Computed values

According to ωB97M-V/SMD//B3LYP-D4 with 12 explicit outer waters, aqueous [Fe(C3H5O3)(H2O)4]²⁺ (octahedral, sextet, ligand bound by 1 alcohol O and 1 carboxyl O, protonated at carboxyl O; ligand, in any protonation state: L-lactate) has a combined IAO charge of all outer-sphere H2O molecules of 0.65 e.

At the HSE06 on r2SCAN geometries level, an In atom (bonded to 5 O; 2.60 Å from the defect) at interstitial H (charge +1; as a hydroxyl; nearest metals Zn at 2.3 Å, Zn at 2.5 Å, In at 2.6 Å, Zn at 2.9 Å and In at 2.9 Å) in amorphous In-Zn oxide (In:Zn = 1:1) (remark: such values missed their lab check, which had only other elements; a learned potential made the glass) shows a nuclear quadrupole interaction constant C_Q(¹¹⁵In) of -279 MHz.

According to BEEF-vdW on rescaled rev-vdW-DF2 geometries, Ga substituting for one Si atom at a depth of 1.9 Å in Si-terminated PtSi(011) (lattice constants ordered b < a < c) (remark: the same calculation in rev-vdW-DF2 missed its lab check on pure metals) has a substitutional incorporation energy (Ga source: gaseous GaH₃ minus 3/2 H₂, Si sink: crystalline Si) of -1.37 eV and an impurity segregation energy, E(this site) − E(same site type 5.1 Å deep) of 0.23 eV.

At the DFT-PBEsol level, the Ir(111) (A1)/RhAl(110) (CsCl prototype) heterojunction (layers bottom-up, 15:8 surface cells, max. strain 1.6%, close-packed directions parallel) (remark: the same calculation in r2SCAN missed its lab check; an idealized interface) shows a W_adh, RhAl on Ir of 4.26 J/m².

According to PBEsol (partly with r2SCAN force constants) + T-matrix and Boltzmann transport, a Pb atom occupying an Al lattice site in α-Al₂O₃ (direction-averaged, q = +1, n_def = 1e20 cm⁻³, carrier-phonon scattering not included) (remark: the same calculation in r2SCAN missed its lab check on dopants that give free carriers; may not be converged in the phonon mesh) has a κ_lat at 300 K with the defects modeled as pure mass disorder of 25.6 W m-1 K-1.

At the r2SCAN ΔSCF on r2SCAN+rVV10 geometries level, a surface Al atom (bonded to 6 Ru and 4 Al, and to B of the adsorbate; level with the adsorbate-free surface's top heavy atom) beside intact adsorbed BH3 on clean RuAl(110) surface (surface concentration Γ = 1.00 nm⁻²) (remark: its lab check passed, but had no case like this; partly dissociated, with a bond stretched by over 18%; its calibration, in a metal, may not carry over) shows an Al 2p3/2 binding energy (referenced to the Fermi level, calibrated to one measured line) of 71.90 eV.

At the r2SCAN+rVV10 level, an isolated slab with 6 metal-atom layers built from bulk antipolar Pbca ZrO₂ in the (001) orientation (planes indexed using lattice constants 10.1, 5.3, 5.1 Å, after adsorption of 2 H₂O on each face of the 53 Å² cell) (remark: the same calculation in HSE06 missed its lab check; sensitive to the arrangement of H; the k-mesh can miss a band edge) shows an ionisation energy from the bulk band edge (mean of both faces) of 6.45 eV.

At the HSE06 ΔSCF on r2SCAN geometries level, the complex formed by an O interstitial and H at an interstitial site in bixbyite In₂O₃ (charge -1, atom: O with 1 H at 0.97 Å, 3 In at 2.19 to 2.20 Å and 3 O at 2.43 to 2.44 Å, part of the defect) (remark: such values missed their lab check) shows a change in oxygen 1s binding energy from its perfect-crystal value of 0.59 eV.